Computed values

1. SrNb3O6 (R3m), Y substituting for Sr, 1 in 7: PBEsol energy of substitution -0.46 eV